Computed values

MgPd on ZnO(000-1) | r²SCAN | γ_int: -0.73 J/m^2